1. Au6MgCu7 in Amm2: PBEsol (remark: doubtful: the cell and its end members may not have kept one structure) energy relative to the composition-weighted average of Au3Mg4 and Au3Cu4 in their I4/mmm forms 2.825 meV/atom
2. Tb2Mo3Si4 in P2_1/c: PBEsol minimum nearest-neighbour distance 2.503 Å
3. LuVO4 in Cmcm, Ti substituting for V, 1 in 6: r2SCAN net spin magnetic moment per cell 1 Bohr magnetons, largest single-site spin moment (m_max) 0.277 Bohr magnetons
4. Ag4AuSnBiSb in I2_12_12_1: PET-MAD-S 1.6 (machine-learned potential) formation energy 0.12 eV atom⁻¹
5. Hf5Zr2N7 in I4/mmm, C atom occupying a N lattice site (C_N) (site 2 of 4), 7.14% C doping: PBEsol electronic DOS in a window of about ±0.4 eV centered on the Fermi energy 0.289 states/eV per atom
6. SnGe2SiO8 in P2/m, neutral Ge vacancy (V_Ge), simulation box of 48 atoms: optB88-vdW (remark: doubtful: the moment doesn't fit the electron count, so bands are partly filled on this k-mesh) calculated maximum bandgap in the neighbourhood of the Fermi energy 1.944 eV, calculated gap between the highest occupied and lowest unoccupied levels 0.000 eV
7. Hf3SSe3Te2 in Cm: optB88-vdW (remark: doubtful: it includes the strain energy of another functional's geometry) formation energy -1.32 eV atom⁻¹
8. InGaSe3 in Cc, (010)-oriented surface, 11.9 Å slab: HSE06 electron affinity 4.32 eV
9. TiIr, (010) thin film, film thickness ca. 8 Å, Miller indices {110} in the underlying tetragonal lattice, Co substitution at the outermost Ir positions: r²SCAN-L work function 4.05 eV
10. Ta4Nb5 in P-3m1, Pb atom occupying a Ta lattice site (Pb_Ta) (next to 8 Nb), on 1 of 16 sublattice sites: HSE06 electronic DOS in a window of about ±0.4 eV centered on the Fermi energy 1.008 states/eV per atom
11. Sc4PtIn3 in P4/mmm, (110)-oriented surface, 11.4 Å slab: PBEsol electronic DOS in a window of about ±0.2 eV centered on the Fermi energy 0.750 states/eV per atom
12. Ba3Pb5O8 in I4mm: HSE06+D3 (remark: doubtful: the cell and its end members may not have kept one structure) energy relative to the composition-weighted average of PbO and BaO in their P4/nmm forms -3.165 meV/atom